DFT results

Compound & Space group & Case & Theory & Remark & Result \\
\hline
orthorhombic CoSi & Pnma, orthorhombic & - & RPBE & - & electronic density of states near the Fermi level (within about 0.2 eV) 0.478 states/eV per atom; spin polarization near the Fermi level -16.35 %; largest on-site spin moment 0.287 μB \\
monoclinic ordered Ti$_{0.75}$Zr$_{0.25}$N & C2/m, monoclinic & - & r²SCAN & - & electronic density of states near the Fermi level (within about 0.2 eV) 0.409 states/eV per atom \\
1T-PtSe$_2$ & - & biaxially strained by -0.75% in the (0001) plane & r²SCAN & - & electronic density of states near the Fermi level (within about 0.2 eV) 0.192 states/eV per atom; average electron speed at the Fermi level 4.558 10⁵ m/s \\
NbS$_2$ & - & two-dimensional (2D) nanosheet & PBE & - & electronic density of states near the Fermi level (within about 0.2 eV) 0.620 states/eV per atom; mean in-plane stiffness (2D Young's modulus) 85.94 N/m \\
Ga$_2$Te$_3$ & - & two-dimensional (2D) nanosheet, at the lattice parameters of In$_2$Te$_3$ & PBE+D4 & - & electronic density of states near the Fermi level (within about 0.2 eV) 0.750 states/eV per atom \\
rhombohedral Bi & - & - & PBE & doubtful & electronic density of states near the Fermi level (within about 0.2 eV) 0.078 states/eV per atom \\
hexagonal AuGaO$_2$ & P6$_3$/mmc, hexagonal & at the lattice parameters of AgGaO$_2$ & PBE & doubtful & electronic density of states near the Fermi level (within about 0.2 eV) 0.055 states/eV per atom \\
tetragonal HfRuVN$_3$ & I4mm, tetragonal & - & LDA & - & electronic density of states near the Fermi level (within about 0.2 eV) 0.757 states/eV per atom; spin polarization near the Fermi level 31.39 %; largest on-site spin moment 0.503 μB \\
LaBr$_2$ & - & two-dimensional (2D) nanosheet & r2SCAN+D3(BJ) & - & electronic density of states near the Fermi level (within about 0.2 eV) 1.495 states/eV per atom \\
monoclinic TaVSe$_5$ & Pm, monoclinic & at 4 GPa & PBE & - & electronic density of states near the Fermi level (within about 0.2 eV) 0.594 states/eV per atom; spin polarization near the Fermi level 23.36 %; largest on-site spin moment 0.567 μB \\
tetragonal BaCu$_3$Ga$_4$ & P4/mmm, tetragonal & - & RPBE & - & electronic density of states near the Fermi level (within about 0.2 eV) 0.455 states/eV per atom \\
tetragonal Ni$_2$RhAl$_3$ & P4/mmm, tetragonal & - & r²SCAN & - & electronic density of states near the Fermi level (within about 0.2 eV) 0.361 states/eV per atom \\
orthorhombic PdHg$_2$Zn & Pmm2, orthorhombic & biaxially strained by +3% in the (001) plane & optB88-vdW & - & electronic density of states near the Fermi level (within about 0.2 eV) 0.340 states/eV per atom; average in-plane normal stress (+ tensile, − compressive) 1.048 GPa \\
rhombohedral RuCo$_3$Si$_4$ & R3, rhombohedral & - & r²SCAN & - & electronic density of states near the Fermi level (within about 0.2 eV) 0.379 states/eV per atom; spin polarization near the Fermi level -64.24 %; largest on-site spin moment 0.412 μB \\
tetragonal RbGaCuP$_2$ & P$\bar{4}$m2, tetragonal & - & PBE & doubtful & electronic density of states near the Fermi level (within about 0.2 eV) 0.219 states/eV per atom \\
AuSi2Sb2 & C2/c & - & r²SCAN & - & electronic density of states near the Fermi level (within about 0.2 eV) 0.268 states/eV per atom \\
FeNiGe & P63/mmc & +0.8% biaxial strain in the (11-20) plane & PBE & - & electronic density of states near the Fermi level (within about 0.2 eV) 0.891 states/eV per atom; spin polarization near the Fermi level -51.39 %; largest on-site spin moment 2.326 μB; ΔE vs. the undeformed cell -1.119 meV/atom; average in-plane normal stress (+ tensile, − compressive) 0.064 GPa \\
β-ThNi$_2$P$_2$ & - & biaxially strained by +0.75% in the (100) plane & r2SCAN+rVV10 & - & electronic density of states near the Fermi level (within about 0.2 eV) 0.418 states/eV per atom \\
hexagonal ordered Hf$_{0.5}$Zr$_{0.5}$ & P$\bar{6}$m2, hexagonal & biaxially strained by +1% in the (0001) plane & r²SCAN & - & electronic density of states near the Fermi level (within about 0.2 eV) 0.746 states/eV per atom; average electron speed at the Fermi level 3.838 10⁵ m/s; ΔE vs. the undeformed cell 2.729 meV/atom; average in-plane normal stress (+ tensile, − compressive) 1.957 GPa \\
Na2InSn & P63/mmc & - & RPBE+D3 & - & electronic density of states near the Fermi level (within about 0.2 eV) 0.515 states/eV per atom \\
4H-Ag & P6$_3$/mmc, hexagonal & - & LDA & - & electronic density of states near the Fermi level (within about 0.2 eV) 0.274 states/eV per atom \\
monoclinic Pt$_3$RuGe$_2$Si$_2$ & Pm, monoclinic & - & PBEsol & - & electronic density of states near the Fermi level (within about 0.2 eV) 0.221 states/eV per atom \\
monoclinic Ti$_2$PtNiSi$_4$ & Pm, monoclinic & biaxially strained by +1.6% in the (001) plane & PBE & - & electronic density of states near the Fermi level (within about 0.2 eV) 0.378 states/eV per atom; ΔE vs. the undeformed cell 4.021 meV/atom; average in-plane normal stress (+ tensile, − compressive) 2.961 GPa \\
rhombohedral HfTi$_3$NbN$_5$ & R3m, rhombohedral & biaxially strained by -1% in the (0001) plane & PBE & - & electronic density of states near the Fermi level (within about 0.2 eV) 0.395 states/eV per atom; ΔE vs. the undeformed cell 3.250 meV/atom; average in-plane normal stress (+ tensile, − compressive) -4.866 GPa \\
rhombohedral TaHfCN & R3m, rhombohedral & - & LDA & - & electronic density of states near the Fermi level (within about 0.2 eV) 0.292 states/eV per atom; average electron speed at the Fermi level 7.799 10⁵ m/s \\
orthorhombic CdPbSn & Fmmm, orthorhombic & - & r2SCAN+rVV10 & - & electronic density of states near the Fermi level (within about 0.2 eV) 0.415 states/eV per atom \\
cubic Cs$_2$TeBrF$_6$ & Fm$\bar{3}$m, cubic & - & optB88-vdW & - & electronic density of states near the Fermi level (within about 0.2 eV) 0.445 states/eV per atom \\
hexagonal LaOs$_3$Si$_2$ & P6/mmm, hexagonal & +2% [11$\bar{2}$0] uniaxial strain, lateral dimensions fixed & PBEsol & doubtful & electronic density of states near the Fermi level (within about 0.2 eV) 0.913 states/eV per atom; ΔE vs. the undeformed cell 5.894 meV/atom \\
ReRu9 & P-6m2 & - & rSCAN & - & electronic density of states near the Fermi level (within about 0.2 eV) 0.760 states/eV per atom \\
Pd3Pt3GeSi2 & P-6 & on the lattice of Pd3Ni3GeSi2 & AM05 & doubtful & electronic density of states near the Fermi level (within about 0.2 eV) 0.175 states/eV per atom \\
rhombohedral Zr$_3$Mo$_3$Si$_2$ & R32, rhombohedral & - & revTPSS & - & electronic density of states near the Fermi level (within about 0.2 eV) 1.056 states/eV per atom \\
cubic Mo$_6$PtAl & Pm$\bar{3}$, cubic & biaxially strained by -0.8% in the (110) plane & PBEsol & doubtful & electronic density of states near the Fermi level (within about 0.2 eV) 0.602 states/eV per atom \\